Computed values

Within RPBE//rev-vdW-DF2, the elementary step CCC(C)O* + * → CCO* + C2* on Mo(321) is found to have a barrier height from the adsorbed reactant to the transition state of 0.23 eV. an unsupported (0001) nanosheet of 2 cation layers taken from the wurtzite polymorph of ZnO (P6_3mc) (2×2 surface unit cell (36 Å²) with 2 each of OH⁻ and H⁺ adsorbed on the positive and negative sides, respectively) was studied in r2SCAN+rVV10 (remark: the same calculation in HSE06 missed its lab check; sensitive to the arrangement of H; the k-mesh can miss a band edge), where its bulk-referenced ionization potential of the positively polarized surface equals 4.25 eV and its IP (bulk VBM, P⁻ surface) equals 5.24 eV. The reaction Ru(PhEt)(Et-chd) → Ru(PhEt)* + Et-chd* (Ru(PhEt)(Et-chd) = (1-ethyl-1,4-cyclohexadiene)(ethylbenzene)ruthenium) at a full inhibitor layer of ethanol (bound by EtOH → C2H5O* + ½ H2; 6.7 per nm²), less one molecule per cell, on clean TiN(100) (1.78 nm² of surface per supercell) was studied in r2SCAN+rVV10 (remark: not checked against measurements; from a constrained structure, not a true saddle; its electronic state is in doubt), where its TS energy relative to separated reactants equals 4.40 eV, its reaction barrier from the adsorbed state equals 5.17 eV and its ΔETS, inhibited minus uninhibited surface, each at its best site equals 4.29 eV. Within DFT (r2SCAN), O vacancy with added S near the amorphous SiO2/amorphous InGaZnO4 interface (model 2) (6.6 Å into the a-InGaZnO4 from interface 1) (remark: one site in one model; a nearby site is lower; a lower state of another sort isn't counted; a lower structure may be missing; not checked against measurements) is found to have an E_bind of S (isolated-atom reference, positive = stable against loss of the atom), same charge +2 with and without the atom of 3.67 eV, an Eb(S) at EF = EV of a-InGaZnO4 (vs. free S atom, Eb > 0 means bound) of 3.67 eV and a S binding energy with EF at midgap of a-InGaZnO4 (free-atom reference, positive = bound) of 4.06 eV. A free-standing 1.84 nm diameter [110] nanowire of IrAl (Pm-3m) (84 atoms per repeat, as Al42Ir42, 300 K, current along the wire, by projection on atomic spheres) was studied in DFT (r2SCAN) (remark: the k-mesh may miscount a channel), where its proportion of the total ballistic conductance G_bal on atoms with reduced coordination equals 73.0 %. Within r2SCAN+rVV10, initially bare bixbyite In2O3(111), after adsorbing 0.6 HCl per nm² (1.78 nm² cell) is found to have a pre-modification mean Bader charge of surface O that becomes bonded to 1 added H of -1.24 e, a mean Bader charge of surface O bonded to 1 added H, after modification of -1.26 e, a mean O–In back-bond length before modification, for back bonds that stay intact, surface O bonded to 1 of the added H of 2.138 Å and a mean bond distance from surface O carrying 1 added H to its back-bonded In neighbours, intact bonds, after modification of 2.301 Å. Within transition-state theory on rev-vdW-DF2//r2SCAN+rVV10, the reaction [C4H11OSi]* + Hf(NMe2)4 → NMe2* + [C4H11OSi]Hf(NMe2)3* (Hf(NMe2)4 = tetrakis(dimethylamido)hafnium) at a full inhibitor layer of methoxytrimethylsilane (bound by SiMe3(OMe) → SiC4H11O* + ½ H2; 2.7 per nm²) on bare W(110) slab (1.48 nm² surface unit cell, gas-phase pressure of 10 Pa) (remark: not checked against measurements; an unconfirmed saddle; with estimated vibrations) is found to have a decadic logarithm of the rate coefficient in s⁻¹ for reaction out of the adsorbed state at 250 °C of -9.3. Within B2GP-PLYP-D3(BJ)//ωB97X-D3(BJ), the gas-phase dissociative electron attachment e⁻ + MoO2Cl2(py) → MoOCl2(py) + O⁻ (py: pyridine) (remark: not checked against measurements; a ground state's spin is unsure) is found to have a 0 K thermochemical limit for the reaction of 4.53 eV. Within PBEsol on HSE06 geometries, interstitial H (charge +1; at the interface; nearest its centre are H at 0.0 Å, O at 1.0 Å and O at 2.2 Å) in a stack of amorphous ZrO2 on amorphous Al2O3 (remark: atoms' shifts narrowly missed their lab check; one small model of the interface) is found to have an initial-state O 1s BE with the defect minus that without it, for one atom 1.0 Å from the defect center of 1.61 eV, an initial-state O 1s BE with the defect minus that without it, for one atom 2.2 Å from the defect center of 0.25 eV, an initial-state O 1s BE with the defect minus that without it, for one atom 2.5 Å from the defect center of 0.37 eV, an initial-state Al 2p BE with the defect minus that without it, for one atom 2.6 Å from the defect center of 0.21 eV, an initial-state Zr 3d BE with the defect minus that without it, for one atom 2.7 Å from the defect center of 0.27 eV and a mean initial-state O 1s core-level shift (CLS) in binding energy due to the defect for 2 atoms at 2.7 Å from its centre (lower in value of 2 inequivalent sets there) of 0.27 eV. Within r2SCAN+rVV10, HfO2 + 6.25 at.% Al (cation basis), orthorhombic Pbca, antipolar, with 1.56% of O sites empty to balance the dopant charge (epitaxial constraint: polar phase (001), biaxial strain +1%, orientation of lowest energy for this phase, 1 SQS, Hf30Al2O63) (remark: not checked against measurements) is found to have an energy above the polar Pca2_1 film of -0.7 meV per formula unit. Within scalar-relativistic r2SCAN, an isolated Al⁰–Sn⁰ atom pair (lowest-lying state found, unrestricted orbitals) is found to have a number of excess majority-spin electrons at a distance of 1.2 Å of 1, a number of excess majority-spin electrons at a distance of 1.3 Å of 1, a number of excess majority-spin electrons at a distance of 1.4 Å of 1, a number of excess majority-spin electrons at a distance of 1.5 Å of 1, a number of excess majority-spin electrons at a distance of 1.6 Å of 1 and a number of excess majority-spin electrons at a distance of 1.8 Å of 1. Within scalar-relativistic CCSD(T), an isolated C⁰–Tl⁰ atom pair (lowest electronic state found, relative to the separated-atom limit) (remark: not checked against measurements; lacks spin-orbit coupling, which matters here) is found to have an interatomic potential energy U(r) at r = 1.4 Å of 8.161 eV, an interatomic potential energy U(r) at r = 1.5 Å of 4.348 eV, an interatomic potential energy U(r) at r = 1.6 Å of 1.929 eV, an interatomic potential energy U(r) at r = 1.8 Å of -0.809 eV and an interatomic potential energy U(r) at r = 2 Å of -2.126 eV. SiI3CH3* decomposition to CH3* + SiI3* on an Si-terminated PtSi(011) slab with axes labelled so that b < a < c was studied in RPBE//rev-vdW-DF2 (remark: only an estimate, as no saddle converged; further bonds break past the saddle), where its ETS − E(gas-phase reactant) equals 1.60 eV. Interstitial Ti in wurtzite GaN (P63mc) (charge +2, spin 1, about C3v symmetry, nucleus: Ti with 6 N at 2.12 to 2.34 Å and 6 Ga at 2.34 to 2.65 Å, part of the defect and with the most spin) was studied in DD-PBE0 on HSE06 geometries (remark: transition-metal guests' couplings missed their lab check; much of the isotropic part may be the PAW potential's error; the orbital term is left out, and may be large), where its A_iso(⁴⁷Ti) equals 28.8 MHz. Within PBEsol on rescaled r2SCAN geometries, a single O atom inserted into amorphous Ta4N (averaged over structural models, ZPE neglected) (remark: not checked against measurements; a most stable site has a host atom moved to another place, and a lower one may have been missed; a learned potential made the glass) is found to have an energy change per atom on dissolving from triplet O2 gas into the most stable site of -4.17 eV. The band of the bend of OH bonded to Si (mixed with the Si-O stretch of OH bonded to Si; motion of the slab's own bonds; the higher in wavenumber of 2 such; one mode per cell) at the reacting site before the step O-H* + SiHCl3 → O-SiHCl2* + HCl on a-SiO2 with 4.1 surface OH sites per nm² (computational cell 1.5 nm² in area) was studied in r2SCAN+rVV10 (remark: not checked against measurements; one small patch, and a learned potential made the glass; less sure, as it couples to atoms that were held), where its infrared band strength per cell for out-of-plane polarisation equals 79 km/mol. dissociative attachment of a free electron to an isolated HfBr molecule producing Hf and Br⁻ was studied in ωB97M-V//ωB97X-D3(BJ) (remark: not checked against measurements; an atom's spin-orbit lowering may be too small), where its 0 K thermochemical limit for the reaction equals 1.03 eV. The reaction [C6H13S]* + Hf(NMe2)4 → NMe2* + [C6H13S]Hf(NMe2)3 (Hf(NMe2)4 = tetrakis(dimethylamido)hafnium) at a full inhibitor layer of hexanethiol (bound by HexSH + OH* → C6H13S* + H2O; 4.2 per nm²), less one molecule per cell, on a-HfO2 slab with 6.7 surface OH per nm² (1.19 nm² of surface per supercell) was studied in optB88-vdW//r2SCAN+rVV10 (remark: not checked against measurements; in the adsorbed product the ligand only bridges to the surface; one patch of a glass that a learned potential made), where its energy change of reaction from isolated reactants to adsorbed products equals -0.07 eV. The etch step *Ga + *AsH + HF(g) + HF(g) → *Ga-F + *AsH-H + HF(g) (HF splitting its H-F bond over Ga and AsH, with a second HF as the proton's relay) on GaAs(110), with one OH on each top Ga and one H on each top As (periodic surface cell, 1.35 nm² in area) was studied in transition-state theory on RPBE//r2SCAN+rVV10 (remark: not checked against measurements; the products lie above the transition state; the surface is metastable, as it has a lower form), where its log10 of the surface reaction rate constant in s⁻¹ at 25 °C, from the adsorbed state equals -25.0, its log10 of the surface reaction rate constant in s⁻¹ at 250 °C, from the adsorbed state equals -8.6 and its log10 of the surface reaction rate constant in s⁻¹ at 600 °C, from the adsorbed state equals 0.2. Within r2SCAN+rVV10, one Au atom on substrate-free monolayer 1H-WSe2 with one vacant W site (adsorbed from below) is found to have a Bader charge on the Au atom of -0.02 e, a μ_Au (Hirshfeld) of 0.02 Bohr magnetons, a M_tot of 1 Bohr magnetons, a distance of closest approach between Au and Se atoms of 2.50 Å and a distance of closest approach between Au and W atoms of 2.99 Å. Within DFT-PBEsol, the band of the antisymmetric C-H stretch of CH3 bonded to C (6 modes per cell) at the reacting site after the step O-H* + Hf(NEtMe)4 → O-Hf(NEtMe)3* + HNEtMe on OH/H-terminated Si(100)-(2×1) (one of each per dimer, all OH on the same side of the dimer row) (computational cell 1.2 nm² in area) (remark: not checked against measurements; the product may have lower forms; rough, from few k-points) is found to have an infrared band strength per cell, summed over the two in-plane axes of 100 km/mol. Within r2SCAN+rVV10, the reaction Si-Si + H2O → Si-OH + H-Si of one molecule with one Si-Si bond in non-crystalline SiC hydrogenated to 42 at.% H (cell formula Si40C44H60) (at one 2.41 Å bond picked as typical, with the attacked Si bonded to 3 C and 1 Si, and the leaving Si to 3 C and 1 Si at angles of 100°, 104° and 118° to the bond, in the product) (remark: the glass is a bond-switching model) is found to have a distance of the leaving Si from the Si under attack of 3.32 Å, a distance of the molecule's oxygen atom from the attacked silicon atom of 1.68 Å, an internuclear distance r from the transferred H to the O of the attacking molecule of 3.66 Å and a separation between the departing silicon and the hydrogen being transferred of 1.48 Å. The O_P defect in ZB InP (ground-state structure at each charge state q) was studied in hybrid DFT (HSE06), where its defect relaxation volume for q = 0 equals -19.1 Å^3, its slope of the defect formation energy versus biaxial strain in the (001) plane (tensile positive) for charge state 0 equals 77 meV/% and its slope of defect formation energy vs. axial tensile strain, uniaxial stress in the [110] direction, q = 0 equals 38 meV/%. Within CCSD(T)//ωB97X-D3(BJ), the gas-phase ion-pair formation e⁻ + HfCl(OH)3 → Hf(OH)3⁺ + Cl⁻ + e⁻ (remark: not checked against measurements) is found to have a 0 K thermochemical limit for the reaction of 8.27 eV.